HSE06 ΔSCF on r2SCAN+rVV10 geometries gives an N atom (bonded to H and 2 C, and to Hf of the surface; donating an H bond to O) of intact adsorbed HNEt2 on (-111)-oriented monoclinic HfO2 after surface hydroxylation (2.3 × 10¹⁴ terminal and 2.3 × 10¹⁴ bridging OH groups/cm²) (θ = 0.76 nm⁻²) (remark: its lab check passed, but had no case like this) a core-level N 1s binding energy (from the vacuum level of the adsorbate-free surface, calibrated to one measured line) of 404.38 eV. LAK ΔSCF on r2SCAN geometries gives an N atom (bonded to 6 Ti at 2.06 to 2.19 Å; 2.0 Å from the defect's centre; 4.2 Å into the electrode from the electrode's other outer plane) at interstitial H (3.2 Å into the electrode from the electrode's outer plane) in a stack of TiN(001)/amorphous SiO2/TiN(001) with an excess of 1.7 O atoms nm⁻² (remark: atoms' shifts narrowly missed their lab check; one small model of the interface) a core-level N 1s binding energy (from the Fermi level, calibrated to one measured line) of 396.94 eV and a core-level N 1s binding-energy shift (relative to the mean line inside the electrode without the defect) of -0.23 eV. PBEsol ΔSCF on r2SCAN+rVV10 geometries predicts that a surface N atom (bonded to 2 Al, and to Ta of the adsorbate; 0.3 Å above the adsorbate-free surface's top heavy atom) beside reacted TaCl5 (split into Cl4Ta (on Al and N) and Cl (on Al)) on bare AlN(10-10) (coverage 1.08 per nm²) (remark: its lab check passed, but had no case like this; other products may be lower) has a core-level N 1s binding energy (from the vacuum level of the adsorbate-free surface, calibrated to one measured line) of 401.93 eV and a core-level N 1s binding-energy shift (relative to the substrate's own line) of 0.58 eV. HSE06 ΔSCF on r2SCAN+rVV10 geometries gives an N atom (bonded to 2 H and C, and to Si of the surface) of intact adsorbed BuNH2 on non-crystalline SiO2 carrying 4.1 fluorine atoms per nm² of surface (θ = 0.69 nm⁻²) (remark: its lab check passed, but had no case like this; one small patch, and a learned potential made the glass; the surface is metastable, as it has a lower form) a core-level N 1s binding energy (from the vacuum level of the adsorbate-free surface, calibrated to one measured line) of 407.38 eV. r2SCAN ΔSCF on r2SCAN+rVV10 geometries predicts that an N atom (bonded to 2 C and Ta; one of 3 alike) of intact adsorbed Ta(NMe2)5 on bare β-Si3N4(0001) (coverage 0.67 per nm²) (remark: its lab check passed, but had no case like this; the surface is metastable, as it has a lower form; at best metastable, as a reacted form is lower) has a core-level N 1s binding energy (from the vacuum level of the adsorbate-free surface, calibrated to one measured line) of 404.12 eV, a core-level N 1s binding-energy shift (relative to the substrate's own line) of 1.49 eV, an initial-state part of the N 1s shift (relative to the substrate's own line) of 1.64 eV and a final-state (screening) part of the N 1s shift (relative to the substrate's own line) of -0.15 eV. HSE06 ΔSCF on r2SCAN+rVV10 geometries predicts that an N atom (in C4H13N2Si; bonded to 2 C and Si) of the adsorbed product of the step O-H* + SiH(NMe2)3 → O-SiH(NMe2)2* + HNMe2 on chlorinated α-Al2O3(0001), with 5.1 terminal Cl and 5.1 bridging OH per nm² (coverage 0.73 per nm²) (remark: its lab check passed, but had no case like this; the product may have lower forms) has a core-level N 1s binding energy (from the vacuum level of the adsorbate-free surface, calibrated to one measured line) of 405.39 eV. r2SCAN ΔSCF on r2SCAN+rVV10 geometries predicts that a surface N atom (bonded to 2 H and Si, and to Ga of the adsorbate; donating an H bond to N; 0.1 Å below the adsorbate-free surface's top heavy atom) beside intact adsorbed GaEt3 on Si(100)-(2×1), with one NH2 and one H on each dimer, and every NH2 on the same side of the row (coverage 0.85 per nm²) (remark: its lab check passed, but had no case like this) has a core-level N 1s binding energy (from the vacuum level of the adsorbate-free surface, calibrated to one measured line) of 402.93 eV. PBEsol ΔSCF on r2SCAN+rVV10 geometries predicts that an N atom (bonded to 2 C and Ga) of intact adsorbed Ga(NMe2)3 on am-InGaZnO4 with a surface OH concentration of 6.9 per nm² (θ = 0.86 nm⁻²) (remark: its lab check passed, but had no case like this; one small patch, and a learned potential made the glass; the surface is metastable, as it has a lower form; a bond of the surface opens) has a core-level N 1s binding energy (from the vacuum level of the adsorbate-free surface, calibrated to one measured line) of 402.91 eV.